Calculated properties

| formula | case | theory | remark | result |
|---|---|---|---|---|
| thermal ALD of MoSi2 on Mo/Si-terminated tetragonal MoSi2(110) from MoF5, then SiH4 | doses: 10 Pa for 2 s then 100 Pa for 10 s, with 5 s purges | a mean-field microkinetic model on RPBE//rev-vdW-DF2 (worse than guessing on published processes) | this model missed its lab check; growth from the precursor alone may be false; some by-products' volatility is assumed; no growth of MoSi2; that may be false, as this functional puts deposition too far uphill; the amount may depend on the film's assumed reach; a gap in growth may be false, as a full layer can jam in the model | net Mo growth per cycle (200 °C) 0.00 atoms/nm²; net Si growth per cycle (200 °C) 0.00 atoms/nm² |
| thermal ALD of Mo5Si3 on Si-terminated Mo5Si3(110) from MoF6, then Si3H8 | doses: 10 Pa for 2 s then 100 Pa for 10 s, with 5 s purges | a mean-field microkinetic model on RPBE//rev-vdW-DF2 (worse than guessing on published processes) | this model missed its lab check; some by-products' volatility is assumed; saturation is unsure, as dense layers rebuild the surface; self-limited growth, off the film's composition; the amount may depend on the film's assumed reach | net Mo growth per cycle (400 °C) 3.2 atoms/nm²; net Si growth per cycle (400 °C) 6.5 atoms/nm² |